At the LAK on r2SCAN geometries level, an O atom (bonded to 4 In; 3.61 Å from the defect) at an O vacancy with one H 3.1 Å away (charge -1; as H on metal; the missing O was bonded to 4 In; the metals nearest to the vacant site are In at 1.7 Å, In at 1.9 Å, In at 2.2 Å, In at 3.1 Å and In at 3.7 Å) in amorphous In-Ga-Zn oxide (In:Ga:Zn = 10:1:1) (remark: such values missed their lab check; a learned potential made the glass; it may ionize in a larger cell; metals trap two of the electrons, and in HSE06 such forms are almost never as stable as charge +1) shows a ¹⁷O C_Q of -0.79 MHz.

According to LAK on r2SCAN geometries, heavily selenium-doped BAs (F-43m, 1.1×10²¹ dopant atoms/cm³ on 3.12% of the arsenic sites) (periodic dopants in the neutral charge state, lattice vectors of the r2SCAN-relaxed undoped host, spin-orbit effects omitted) (remark: not checked against measurements) has an EF − EC (rigid-band approximation, undoped host at the same electron concentration) of 0.292 eV and a DOS at the Fermi level in the rigid-band approximation (undoped host, same electron density) of 6.6e+21 per eV per cm³.

According to PBEsol on r2SCAN geometries, vacancy-mediated migration of platinum in NbSi₂ [P6₂22, No. 180] (substitutional on the Nb site, paired with V_Nb) (remark: the same calculation in r2SCAN missed its lab check; an upper bound) has an activation energy of diffusion at a fixed vacancy concentration of 4.61 eV.

According to r2SCAN, a Pt atom (bonded to 1 O at 2.02 Å and 9 Pt at 2.62 to 3.04 Å; bonded to the added O; 2.3 Å into the electrode from the electrode's outer plane) at interstitial O (2.9 Å into the electrode from the electrode's outer plane) in a stack of a-HfO₂ between platinum (111) contacts (remark: one small model of the interface; the stack has a lower, rebuilt form; includes a wider rearrangement of the stack) has a Bader charge on Pt in the ground state of 0.23 e.

According to rev-vdW-DF2, the band of the up-and-down vibration of H bonded to three W (mixed with the in-plane vibration of H bonded to three W; one mode per cell) at the reacting site after the step EtSH → SEt* + H* (EtSH dissociates at a bond to H) on pristine W(110) (in-plane cell area of 1.1 nm²) (remark: such values missed their lab check in r2SCAN+rVV10; the product may have lower forms) has a vibrational frequency in the harmonic approximation of 1233 1/cm.

According to DD-PBE0 on HSE06 geometries, the complex formed by sulfur at a substitutional site and interstitial fluorine in Si (q = 0, S = 1/2, approximate Cs symmetry) (remark: probably depends on the cell's size; sensitive to the k-mesh) has a total spin population on the F atoms of 0.02 electrons, a total spin population on the S atoms of 0.03 electrons and a total spin population on the Si atoms of 0.95 electrons.

At the rev-vdW-DF2 level, Al(CH3)2 adsorbed on Al-terminated θ-CuAl2(001) precovered with 6.8 I per nm² (1.46 nm² cell) shows a longest Al-C bond length in the adsorbate of 1.96 angstrom and a C–H bond length in the adsorbate of 1.10 angstrom.

According to r2SCAN+rVV10, the reaction Si-O + HCl → Si-Cl + H-O of one molecule with one Si-O bond in densified SiO₂ glass (activated complex for one scissile bond (1.65 Å, chosen for a low TS), attacked Si center bound to 4 O, leaving-group O to 2 Si at 116° to the scissile bond) (remark: the glass is a bond-switching model) has a Si···O separation of the attacked centre and the leaving atom of 2.20 angstrom, a separation between the Si under attack and the incoming molecule's Cl of 2.13 angstrom, a distance between the attacking molecule's chlorine and the transferring hydrogen of 2.44 angstrom and an O(leaving)–H(transferred) distance of 0.97 angstrom.

According to PBEsol + Landauer transport, O at the Σ7 (321)[-111] symmetric tilt grain boundary in fcc Ir (substituting for Ir, 1.21 solute atoms per nm²) (remark: the same calculation in r2SCAN missed its lab check on pure metals' clean boundaries; may not be converged) has a change in specific resistance relative to the clean grain boundary of 0.036 fΩ m², a RA of 0.760 fΩ m², a mean electron reflection probability of 60.5 % and a Landauer–Büttiker conductance per unit area of 0.7964 ×10¹⁵ S/m².

At the HSE06 + one-dimensional multiphonon theory level, silicon-site aluminum in 3C-SiC [F-43m, No. 216] (total magnetization (μB): 1 for q = 0, 0 for q = -1) (remark: from an extrapolated curve; near or past the s-wave limit, so it only shows fast capture; such values missed their lab check badly, and real capture can be far faster) shows a direct MPE hole capture cross section at 300 K (initial charge -1) of 8e-13 cm², a direct MPE hole capture cross section at 150 K (initial charge -1) of 1.6e-12 cm², a direct MPE hole capture cross section at 450 K (initial charge -1) of 5.1e-13 cm², a direct multiphonon hole capture coefficient at 300 K for the defect in charge state -1 of 7.1e-06 cm³/s and an apparent activation energy Eσ for hole capture at charge -1, from the cross-section near 300 K of -0.03 eV.

According to r2SCAN+rVV10 on r2SCAN geometries, cleavage through a sheet of Sn on Mo sites in the (100) plane of Mo [Im-3m, No. 229] (Sn coverage 2.52 atoms nm⁻² or 1 per 4 primitive 1×1 cells, no net cell charge, cleavage through a 1.58 Å interlayer gap) (remark: not checked against measurements; r2SCAN probably overstates the clean faces' magnetism) has a change in unrelaxed cleavage energy per Sn atom with respect to the pristine crystal of -2.83 eV, an ideal cleavage strength (rigid separation, estimated at the opening where the r2SCAN stress peaks) of 38.9 GPa and an estimated change in peak cohesive stress (σ_max − σ_max,pure)/σ_max,pure at the r2SCAN peak-traction opening of -12.8 %.

According to r2SCAN, an O atom (bonded to 2 Ga and 1 Zn; 3.83 Å from the defect) at an O vacancy (charge 0; the missing O was bonded to 3 Ga; nearest metals Ga at 1.5 Å, Ga at 1.5 Å, Ga at 2.0 Å, Ga at 3.2 Å and Zn at 3.3 Å) in amorphous Ga-Zn-O with Ga:Zn = 5:1 (remark: not checked against measurements; a learned potential made the glass; with the core hole its sign may differ) has an initial-state O 1s core-level binding energy shift relative to the O average in the defect-free film of -0.07 eV and an O 1s BE shift (initial state only, same atom, defective minus pristine) of -0.13 eV.

At the RPBE//r2SCAN+rVV10 level, the ligand transfer F* + B(NMe2)3 → NMe2* + BF(NMe2)2, which hands NMe2 to a top La atom (originally bonded to 9 F) on (0001) facet of LaF₃ (surface area of 1.33 nm² per cell) (remark: not checked against measurements) shows an energy of adsorption before the reaction step (negative if bound) of 0.61 eV.

At the rev-vdW-DF2 level, the reaction Ti(C6H6)2* → Ti(cyclo[CCHCHCHCHCH])(C6H6)* + H* on Si/Ti-terminated C54-TiSi2(131) (axes a < b < c) (remark: this method missed its lab check; the barrier may be too low, as DFT didn't follow the whole path) shows a forward activation barrier from the adsorbed reactant of 0.54 eV and a TS energy vs. gas-phase reactant of -0.87 eV.

At the r2SCAN level, NiAl [Pm-3m] (in shear on (112) along [11-1], other stresses relaxed) (remark: past the first instability in r2SCAN) shows a minimum phonon frequency over q-points commensurate with a small supercell at a shear strain of 14% (excluding acoustic modes at Γ, imaginary given as negative) of -0.47 THz, a minimum phonon frequency over q-points commensurate with a small supercell at a shear strain of 17.5% (excluding acoustic modes at Γ, imaginary given as negative) of -2.00 THz and a minimum phonon frequency over q-points commensurate with a small supercell at a shear strain of 28% (excluding acoustic modes at Γ, imaginary given as negative) of -3.62 THz.

According to rev-vdW-DF2, Al(CH3)Cl2 adsorbed on Co(0001) (remark: a bond is so stretched that an adsorbate may be little more than its pieces; some starts fell apart, so it may be short-lived) has a change in zero-point vibrational energy (ZPVE) upon adsorption of 0 eV, a q_ads (Bader) of 0.03 e, an adsorption-induced work function change at a coverage of one adsorbate per 0.85 nm² of -0.26 eV and an ω_max of the adsorbate (harmonic) of 3024 1/cm.

According to r2SCAN+rVV10, the reaction Ta(NMe2)5 → Ta(NMe2)4* + NMe2* (dissociative adsorption) on bare wz-ZnO(10-10) surface (A = 1.34 nm² per surface cell) (remark: not checked against measurements) has an energy of adsorption before reaction, with negative values for bound states of -2.50 eV and a reaction energy from separated reactants to product of -2.99 eV.

At the HSE06 level, the complex formed by yttrium-site hafnium and oxygen-site nitrogen in cubic Y₂O₃ [Ia-3, No. 206] (charge +1, spin 1/2, on the Y site with 6 O at a mean 2.28 Å, about C1 symmetry, nucleus: Y with 5 O at 2.21 to 2.31 Å and 1 N at 2.50 Å, 2.5 Å from the atom with the most spin) (remark: the isotropic part lacks core polarization) shows a smallest-magnitude principal value of the ⁸⁹Y hyperfine tensor of -11.2 MHz, a ⁸⁹Y HFC principal value (middle in magnitude) of -11.4 MHz and a ⁸⁹Y HFC principal value (largest in magnitude) of -28.4 MHz.

At the rev-vdW-DF2//r2SCAN+rVV10 level, CO2 adsorbed on amorphous HfO2 with 6.7 F per nm² (coverage 0.84 per nm², intact) (remark: not checked against measurements; one small patch, and a learned potential made the glass; the surface is metastable, as it has a lower form; a bond of the surface opens) shows an adsorption energy, defined as E(adsorbate/surface) − E(surface) − E(free adsorbate) of -0.46 eV.

At the HSE06 on r2SCAN geometries level, an O atom (neighbours Ga at 1.82 Å (which has 4 O), Ga at 1.96 Å (3 O), In at 2.10 Å (5 O); 2.35 Å from the defect) at an O vacancy (charge 0; the missing O was bonded to 1 In and 2 Ga; nearest metals Ga at 1.5 Å, In at 1.9 Å, Ga at 2.4 Å, In at 3.2 Å and Ga at 3.6 Å) in amorphous In-Ga-O with In:Ga = 1:2 (remark: such values missed their lab check; a learned potential made the glass) shows a ¹⁷O C_Q of 4.97 MHz and a quadrupole asymmetry parameter η of 0.28.

According to PBEsol, a kink in the B step (close-packed, with a triangular microfacet) on the (111) surface of Pt [Fm-3m] (unreconstructed, from the vicinal (13 15 7) surface with kinks 9.7 Å apart and terraces 8.0 Å wide, mean over the Pt atoms with 11 neighbours within 3.32 Å) has a z − z_bulk (z along the outward normal of the vicinal surface) of 0.13 angstrom, an average bond length change relative to bulk of 0.4 % and a mean energy of the filled d states (EF set to zero) of -3.12 eV.

According to r2SCAN, interstitial H in amorphous SnO2 (156-atom sample no. 6) (remark: a learned potential made the glass; the activation energy is too high, to judge by measurements on In-Ga-Zn oxides) has a long-range migration barrier from the lowest-energy site, charge state +1 of 1.38 eV.

According to PBEsol, Lu-doped tetragonal (P42/nmc) HfO₂ with Lu on 6.25% of cation sites and compensating vacancies on 1.56% of O sites (lattice-matched to the polar phase's (001) plane under -2% biaxial strain, own minimum-energy orientation, cation disorder from a single Hf₃₀Lu₂O₆₃ SQS) (remark: not checked against measurements) has an orientationally averaged ε∞ of 5.15.

At the HSE06 on r2SCAN geometries level, an O atom (bonded to 3 In; 3.55 Å from the defect) at an O vacancy (charge 0; the missing O was bonded to 4 In; nearest metals In at 1.7 Å, In at 2.2 Å, In at 2.4 Å, In at 2.8 Å and In at 3.3 Å) in amorphous In-Ga-O with In:Ga = 3:1 (remark: such values missed their lab check; a learned potential made the glass; it may ionize in a larger cell) shows a ¹⁷O C_Q of 6.82 MHz.

According to DD-RSH-CAM, interstitial phosphorus in B₄C [Cm, No. 8] (remark: a lower state may be missing; this method missed its lab check) has a (3+/+) thermodynamic transition level above the valence band edge of 0.60 eV, a (3+/+) thermodynamic transition level below the conduction band edge of 3.42 eV, a (+/0) thermodynamic transition level above the valence band edge of 1.37 eV and a (+/0) thermodynamic transition level below the conduction band edge of 2.65 eV.

At the r2SCAN-D4//ωB97X-D3(BJ) level, the gas-phase dissociative electron attachment e⁻ + Zr(NMe2)3(OSiH3) → Zr(NMe2)2(OSiH3) + NMe2⁻ (remark: not checked against measurements) shows a thermodynamic threshold energy at 0 K of 3.14 eV.

At the r2SCAN+rVV10 level, CF₂ adsorption on AlN(10-10) bearing Al–NH₂ and N–H terminations, one per top atom (coverage 1.08 per nm², reacted: CHF2 (with H from the surface, on N)) (remark: not checked against measurements; other products may be lower) shows an adsorption energy with surface reaction, referenced to the gas-phase molecule (exothermic negative) of -3.10 eV.

At the r2SCAN+rVV10 level, one Mn adatom at the triangular-microfaceted B step of the Au(111) surface (remark: the adatom is metastable, as it's lower once it enters or rearranges the surface) shows a dNN(Au) at the step foot of 2.59 angstrom, a Bader atomic charge at the step foot of 0.98 e and an absolute value of the Hirshfeld magnetic moment at the step's foot of 4.65 Bohr magnetons.

At the binary-encounter-Bethe (BEB) theory on G0W0 levels//ωB97X-D3(BJ) level, gaseous PbH2 (name: lead dihydride) (remark: not checked against measurements; too low, as an outer core shell is left out) shows an electron-impact ionization rate constant (Maxwellian EEDF, Te = 2 eV) of 5e-16 m³/s, an electron-impact ionization rate constant (Maxwellian EEDF, Te = 3 eV) of 3.2e-15 m³/s, an electron-impact ionization rate constant (Maxwellian EEDF, Te = 5 eV) of 1.6e-14 m³/s and an electron-impact ionization rate constant (Maxwellian EEDF, Te = 10 eV) of 6.1e-14 m³/s.

According to PBEsol ΔSCF on r2SCAN+rVV10 geometries, a C atom (in C8H25N4Ti; bonded to 3 H and N; one of 8 alike) of reacted Ti(NMe2)4 (turned into C8H25N4Ti (with H from the slab, on O)) on (0001) face of beta-Si₃N₄ bearing 6.0 OH and 6.0 NH species per square nanometre (0.67 nm⁻² coverage) (remark: not checked against measurements; the surface is metastable, as it has a lower form; other products may be lower) has a C 1s BE shift, ref. C bonded to 3 H and N in gaseous Ti(NMe2)4, averaged over 8 such atoms of -0.08 eV.

According to HSE06 ΔSCF, an O atom (bonded to 3 Al at 1.70 to 1.87 Å; 2.5 Å from the defect's centre; 3.1 Å into the amorphous Al2O3 from the interface) at an O vacancy (charge 0; 3.5 Å into the amorphous Al2O3 from the interface) in a stack of Al2O3 on Ge(001) (remark: atoms' shifts narrowly missed their lab check; one small model of the interface) has a ΔEB(O 1s) relative to the same atom in the defect-free system of 0.40 eV.

According to DD-RSH-CAM, gallium-site phosphorus in ordered Ga₀.₈₇₅Al₀.₁₂₅As [F-43m, No. 216] (atomically ordered alloy, substitution at the 4a Wyckoff site, 4 neighbouring As atoms, average site–As distance 2.46 Å) has a ZPL position for electron capture by a center of charge +2 of 0.96 eV, a relaxation energy E_rel (electron capture, initial charge +2) of 0.19 eV, a ⟨ħω⟩ (e⁻ capture, initial q = +2) of 23 meV, a lower-bound Huang-Rhys factor for capture of an electron by the defect with charge +2 of 8.0, a classical ΔEb for nonradiative electron capture at charge +2 of 0.79 eV and a luminescence peak if a centre of charge +2 captures an electron radiatively of 0.77 eV.